Calculated properties

With GW (G0W0@PBEsol), we obtain for half-Heusler VFeSb (+1% [001] uniaxial strain) a computed smallest direct gap of 0.936 eV. With r²SCAN, we obtain for ScZnAlO4 [R3m] (-3.6% uniaxial strain along [0001]) a computed smallest direct gap of 3.968 eV. With DFT-LDA, we obtain for MgLa$_2$Al$_7$ [P$\bar{4}$m2, no. 115] a density of states within about 0.2 eV of the Fermi level of 0.535 states/eV per atom. Calculations on In$_2$Al$_2$N$_3$Sb [Pm, no. 6] with r²SCAN yield a lattice constant a of 5.885 Å, a lattice constant b of 3.509 Å, a lattice constant c of 6.443 Å, a density of 5.584 g/cm³, a mean distance to the nearest neighbour of 2.043 Å and a β of the conventional cell of 91.00 °. With PET-OMat-S (machine-learned potential), we obtain for Mg$_3$Zn$_2$S$_5$ [R3m, no. 160] an energy of formation of -1.2 eV per atom. Calculations on Nb$_6$VPt [Pm$\bar{3}$, no. 200] with DFT-LDA yield a density of states within about 0.2 eV of the Fermi level of 1.362 states/eV per atom. Calculations on LuScAl2O6 [R3] with HSE yield a computed band gap of 6.7 eV. Calculations on CrTe$_2$ [Cmcm, no. 63] with r2SCAN+rVV10 yield a largest spin moment on one atom of 3.013 μB. Calculations on Mg$_2$Pb$_4$S$_3$Se$_3$ [Cm, no. 8] with r²SCAN yield a lowest optical phonon at the zone centre (negative if imaginary) of 38.54 cm⁻¹. Calculations on SrAs2O6 [P-31m] with BLYP yield a mean electronic relative permittivity of 3.582, a long-wavelength refractive index (mean over directions) of 1.893 and a birefringence (extraordinary less ordinary index) of -0.227. With r2SCAN+SOC, we obtain for Pb$_2$SeS [P4/mmm, no. 123] (remark: doubtful: it includes the strain energy of another functional's geometry) an energy of mixing from PbSe and PbS in the Fm-3m structure of 12.90 meV/atom. With HSE, we obtain for Mg$_2$SSe [P3m1, no. 156] a computed band gap of 3.9 eV. With r²SCAN, we obtain for beta-Zn$_2$P$_2$O$_7$ a mean distance from Zn to its 6 nearest neighbours of 2.129 Å. With r²SCAN, we obtain for KInCl$_3$ [R3, no. 146] (+1% (0001) biaxial strain, out-of-plane dimension fixed) a mean distance to the nearest neighbour of 2.721 Å, a shortest distance from Cl to its first shell of neighbours of 2.528 Å and a longest distance from Cl to its first shell of neighbours of 2.572 Å. With r2SCAN+SOC, we obtain for Sc$_3$Zn$_4$Si$_2$ [P$\bar{6}$2m, no. 189] an energy of formation of -0.6 eV per atom. With SevenNet-l3i5 (machine-learned potential), we obtain for Mg4HgZnTe6 [P3m1] (on the lattice of Cd4HgZnTe6) a lowest optical phonon at the zone centre (negative if imaginary) of 19.09 cm⁻¹. With MACE-MPA-0 (machine-learned potential), we obtain for La$_2$NiZn [R3m, no. 160] (remark: doubtful: it relaxed to a cell whose proportions differ from the given one's by over 8%) a shear modulus (Hill average) of 16.24 GPa, a Young's modulus (Hill average) of 43.01 GPa, an elastic constant C11 of 74.84 GPa, an elastic constant C12 of 42.77 GPa, an elastic constant C13 of 28.04 GPa and an elastic constant C33 of 43.37 GPa. With r²SCAN, we obtain for Zr$_3$Sc$_3$Ru$_2$Pd$_4$ [I4/mmm, no. 139] (+0.8% biaxial strain parallel to (110)) a density of states within about 0.4 eV of the Fermi level of 0.637 states/eV per atom, an energy relative to the unstrained cell of 1.903 meV/atom and a mean in-plane stress, positive in tension of 1.976 GPa. With HSE, we obtain for TlMgGaCl6 [P312] an elastic constant C13 of 12.21 GPa, an elastic constant C33 of 22.01 GPa, an elastic constant C44 of 6.58 GPa, a Poisson's ratio (Hill average) of 0.313, a longitudinal speed of sound in a polycrystal of 3.102 km/s and a transverse speed of sound in a polycrystal of 1.617 km/s. Calculations on Mg3NSb [Pm-3m] with r²SCAN yield a lowest optical phonon at the zone centre (negative if imaginary) of 155.7 cm⁻¹, a mean lattice thermal conductivity at 300 K of 9.043 W/(m K) and a mean lattice thermal conductivity at 300 K with a single isotope of each element of 9.293 W/(m K). Calculations on TaVSi [Imma, no. 74] with r²SCAN yield a density of 10.10 g/cm³, a mean distance to the nearest neighbour of 2.600 Å, a lattice constant a of 4.886 Å, a lattice constant b of 5.013 Å, a lattice constant c of 6.983 Å and a mean distance from the Si site to its 6 nearest neighbours of 2.483 Å. With MACE-MPA-0 (machine-learned potential), we obtain for NaLiSrSiO4 [I-4] a volume of 12 Å³ per atom. Calculations on LaAg4Zn [Cmmm] with MACE-MPA-0 (machine-learned potential) yield a lowest optical phonon at the zone centre (negative if imaginary) of 36.22 cm⁻¹. With M08-HX, we obtain for La$_2$YScO$_6$ [P1, no. 1] a computed band gap of 8.0 eV. With r²SCAN, we obtain for brownmillerite Sr$_2$In$_2$O$_5$ (+1.2% biaxial strain parallel to (100)) a computed smallest direct gap of 1.496 eV. With LDA (VWN), we obtain for CoCu$_2$Sn$_2$ [P3m1, no. 156] (P = 16 GPa) a density of states within about 0.2 eV of the Fermi level of 0.376 states/eV per atom. Calculations on VMo$_2$P$_3$ [R32, no. 155] with PET-OMAD-S (machine-learned potential) yield a bulk modulus of 206 GPa. Calculations on InGa$_3$N$_3$As [P3m1, no. 156] with HSE yield an energy of formation of -0.1 eV per atom. With GAM, we obtain for Zr$_2$NiP [Amm2, no. 38] a density of states within about 0.2 eV of the Fermi level of 0.654 states/eV per atom, a mean Fermi velocity of 2.971 10⁵ m/s, a Drude plasma energy (mean over directions) of 3.124 eV and a resistivity times mean free path, ρλ (mean over directions) of 16.42 10⁻¹⁶ Ω m². With GGA-PBEsol, we obtain for SrCaMgN6C6O6 [R3] a mean electronic relative permittivity of 3.511, a long-wavelength refractive index (mean over directions) of 1.874 and a birefringence (extraordinary less ordinary index) of -0.331. Calculations on IrPt$_4$ [I4/m, no. 87] (-1% [110] uniaxial strain) with HSE yield a computed band gap of 0.0 eV. Calculations on CaPd$_2$AsP$_3$ [Imm2, no. 44] (-1.2% biaxial strain parallel to (001)) with r²SCAN yield a volume of 19 Å³ per atom.